We ran r²SCAN on AuNb2Ta2C3 in P63/mmc, hexagonal and found that its width of the spectral range with hyperbolic behavior is 0.00 eV, its chroma C* is 4, its perceptual lightness L* is 80, its redness (a*) is 1, its b* (yellowness/blueness) is 4 and its lowest plasma energy ħω_p over all polarisations is 2.43 eV.
We ran r²SCAN+rVV10 on LaSrTe2 in R-3m, rhombohedral and found that its shear modulus μ is 26 GPa and its E is 66 GPa.
When Pt3Mo in Pmmn, orthorhombic is calculated with r²SCAN, the formation energy from the elements is -0.3 eV atom⁻¹.
When Ta3Te4 in P63/m is calculated with G0W0 from r²SCAN, the band narrowing at EF from r2SCAN to G0W0 is -2 %, the occupied bandwidth from G₀W₀ on top of r²SCAN is 7.25 eV and the G_0W_0(r²SCAN) QP spectral weight Z at the Fermi energy is 0.691.
We ran r²SCAN on TeSO5 in P-1, triclinic and found that its bulk modulus is 40 GPa.
We ran a fit to the RPA's screening (on r²SCAN's bands) on Al4CdAs4S in P1, triclinic and found that its reciprocal screening length is 1.18 Å⁻¹.
When TlTeS(-111) in P1, triclinic is calculated with r²SCAN+rVV10, the surface energy is 0.3 J m⁻².
We ran GGA-PBEsol on AgSnF6 in P-1 and found that its calculated direct band gap is 0.64 eV.
We ran derived from AMSET without the carriers' screening of phonons (r²SCAN's bands fitted to HSE06's, with spin-orbit coupling), and from the phonons' Boltzmann equation (r²SCAN+rVV10) on ordered BeTe0.6Se0.4 in I-4m2, tetragonal and found that its peak p-type ZT at 600 K with the lattice thermal conductivity scaled from 300 K is 0.0368.
We ran r²SCAN on TiTaAl6 in P4/mmm and found that its density ρ is 5.18 g/cm3, its signed distance to the hull of all other phases (positive above) is 2 meV per atom, its E_coh is 4.68 eV atom⁻¹ and its DOS(EF) is 0.25 per eV per atom.
We ran Boltzmann equation in r²SCAN on ZrAg2Te3 in C2/m, monoclinic and found that its relative coherence contribution to the lattice thermal conductivity at 300 K (BTE, r2SCAN) is 12.00 %, its κph anisotropy ratio (max/min, 300 K, r2SCAN-BTE) is 1.87, its lattice thermal conductivity along the least conductive direction at 300 K (BTE, r2SCAN) is 0.64 W m⁻¹ K⁻¹, its mean relative phonon linewidth at 300 K (BTE, r2SCAN) is 5.06 % and its average κL (r2SCAN, 300 K) is 0.928 W m⁻¹ K⁻¹.
We ran r²SCAN on ZnMg2S3 in Cc, monoclinic and found that its lattice contribution to the thermal conductivity at 300 K, maximized over direction (Boltzmann equation, r2SCAN functional) is 13.98 W m⁻¹ K⁻¹.